crystal & symmetry & case & functional & result \\
\hline
Ga3SbBi2 & P3m1, #156 & constrained to the In3SbBi2 lattice & LAK & electronic DOS in a window of about ±0.2 eV centered on the Fermi energy 0.087 states/eV per atom \\
AlGaN2 & P3m1, #156 & - & HSE06@PBE & computed minimum vertical band gap 4.106 eV \\
CrInSrF6 & P-31c, #163 & - & PBE+U & net magnetic moment μ 0.3 μB per atom \\
rock-salt MgSe & Fm-3m & - & GLLB-SC & electron effective mass 0.33 mₑ \\
Nb3TaC2N2 & C2/m, #12 & (100) in-plane biaxial strain of +1.5% & SevenNet-0 (machine-learned potential) & strain energy 5.035 meV atom⁻¹; mean biaxial stress (tension positive) 4.788 GPa \\
L12 Fe3Ga & Pm-3m & -1.6% uniaxial strain along [001] & PET-OMat-S (machine-learned potential) & strain energy 0.436 meV atom⁻¹; uniaxial tensile stress (negative in compression) -0.748 GPa \\
NiCoFe2 & Pmmm, #47 & - & MACE-MPA-0 (machine-learned potential) & atomic volume 11 Å3/atom \\
InScO3 & R-3c, #167 & - & SevenNet-l3i5 (machine-learned potential) & C44 56.82 GPa; Hill-averaged Poisson ratio 0.326; isotropic aggregate VP 6.096 km/s; polycrystalline shear wave velocity 3.101 km/s; θD^el 442.8 K \\